First-principles data

| compound | space group | system | functional | remark | result |
|---|---|---|---|---|---|
| theta-Al2O3 | - | interstitial H, total magnetization (μB): 1 for q = 0, 0 for q = -1 | r2SCAN | one charge is never the lowest (negative U); such values missed their lab check | E_rel (q = 0, from the q = -1 geometry) 1.95 eV; Huang-Rhys parameter for charge state 0, from the relaxed geometry of charge state -1 25; accepting-mode phonon energy ħΩ for charge state 0, along the 0/-1 configuration coordinate 73 meV; E_rel (q = -1, from the q = 0 geometry) 2.67 eV; Huang-Rhys parameter for charge state -1, from the relaxed geometry of charge state 0 30; accepting-mode phonon energy ħΩ for charge state -1, along the 0/-1 configuration coordinate 88 meV |
| amorphous InGaZnO4 generated with a cooling rate of 3 K/ps | - | In atom (with a share of the trapped electrons; neighbours O at 2.18, 2.29, 2.35 and 2.51 Å; nearest metal Zn at 2.63 Å; 2.6 Å from the defect) at interstitial H (charge -1; as a hydroxyl; nearest metals Zn at 2.5 Å, In at 2.5 Å, Zn at 2.5 Å, In at 2.6 Å and Zn at 2.6 Å) | r2SCAN | a learned potential made the glass; it may ionize in a larger cell; metals trap two of the electrons, and in HSE06 such forms are almost never as stable as charge +1; includes a lasting rearrangement of the glass | defect-induced increase in the s-electron population of the atom's sphere 0.26 |
| the reaction CHCCHCHCHCCH* → CHCCHCHCHCC* + H* on Rh(100) | - | - | rev-vdW-DF2 | - | C–H distance in the transition state, breaking bond 1.58 angstrom; imaginary frequency of the transition state (magnitude, rigid slab) 800 cm⁻¹; net Bader charge of the adsorbate at the transition state -0.79 e; change in forward activation energy on including zero-point energy -0.14 eV |
| α-quartz SiO2 | - | Ir-for-Si substitution, charge -1, spin 1, about C2 symmetry, nucleus: Ir with 4 O at 1.94 to 1.95 Å, part of the defect and with the most spin | PBEsol on HSE06 geometries | transition-metal guests' couplings missed their lab check; much of the isotropic part may be the PAW potential's error; the PAW potential made test molecules' isotropic parts too large; the orbital term is left out, and may be large; the isotropic part lacks core polarization | ¹⁹³Ir isotropic hyperfine parameter a -42.0 MHz |
| commensurately strained Al0.25Ga0.75N on (0001) GaN | - | Ga atom (bonded to 3 N at 1.96 to 2.00 Å; 1.9 Å from the defect's centre; 0.9 Å into the Al0.25Ga0.75N from the interface at the N face (000-1) of GaN) at an N vacancy (charge 0; spin moment 1 μB; 1.6 Å into the Al0.25Ga0.75N from the interface at the N face (000-1) of GaN) in a stack | PBEsol ΔSCF on HSE06 geometries | atoms' shifts narrowly missed their lab check; one small model of the interface; the alloy is an ordered stand-in; the mean of any spin-split line | Ga 2p BE shift vs. the same atom without the defect -0.30 eV |
| B4C | Cm | interstitial Li | r2SCAN | - | Q_Bader(Li), q = +1 0.83 e |
| polar orthorhombic (Pca21) ZrO2 | - | (011) film at +2% biaxial strain, uniform polarization reversal through the tetragonal structure | r2SCAN+rVV10 | - | mean anion displacement relative to the cations 0.533 angstrom; path-averaged dynamical charge of the anion -1.94 e |
| amorphous In-Zn mixed oxide with a molar In-to-Zn ratio of 1:5 | - | H atom (neighbours Zn at 1.77 Å (which has 3 O), Zn at 1.79 Å (3 O), Zn at 1.89 Å (3 O); nearest O at 2.66 and 2.83 Å) at an O vacancy holding one H (charge +1; as H on metal; the missing O was bonded to 4 Zn; nearest metals Zn at 1.9 Å, Zn at 1.9 Å, Zn at 2.1 Å, Zn at 2.6 Å and Zn at 3.2 Å) | HSE06 on r2SCAN geometries | such values missed their lab check, which had only other elements; a learned potential made the glass; the sign means little, as η is near 1 | ²H quadrupolar coupling constant (C_Q) -0.035 MHz; asymmetry parameter of the nuclear quadrupole interaction 0.95 |